DFT results

Q: What does PBE0-D3(BJ) give for gaseous Ni(CO)3(NH3)?
A: The Ni-C bond length (central atom to ligand) is 1.779 angstrom, the Ni-N bond length (central atom to ligand) is 2.103 angstrom, the central Ni atomic charge from intrinsic atomic orbitals is 0.63 e and the q_Bader(Ni), central atom is 0.50 e.

Q: What does ωB97X-D3(BJ) give for the vapor-phase ligand metathesis of Ni(CH2CHCH2)2 with Al(CH3)3 giving Ni(CH2CHCH2)(CH3) and Al(CH2CHCH2)(CH3)2?
A: The r(Ni–C) of the reacting bond in the first reactant is 1.97 angstrom, the MBO of the reacting Ni–C bond in reactant 1 is 1.75, the q_Hirshfeld(Ni) in the first reactant is 0.10 e, the bond distance d(Al–C) (reactant 2, reacting bond) is 1.96 angstrom, the MBO(Al–C) for the reacting bond in the second reactant is 1.05 and the Hirshfeld charge of the aluminum atom in the second reactant is 0.59 e.

Q: What does ωB97X-D3(BJ) give for gaseous Ni(CO)3(thf) (name: tricarbonyl(tetrahydrofuran)nickel)?
A: The Ni–C interatomic distance (central atom to ligand) is 1.810 angstrom, the Ni–O interatomic distance (central atom to ligand) is 2.173 angstrom, the C-Ni-C bond angle (min.) is 113 degrees, the widest angle at nickel between two Ni–C bonds is 114 degrees, the smallest C–Ni–O valence angle is 104 degrees and the widest C–Ni–O angle is 105 degrees.

Q: What does ωB97X-D3(BJ) give for gaseous Ni(CO)(PMe3)⁺ (doublet, cation of: carbonyl(trimethylphosphine)nickel)?
A: The Ni–C interatomic distance (central atom to ligand) is 1.922 angstrom, the distance between Ni and P is 2.270 angstrom and the θ(C–Ni–P) is 180 degrees.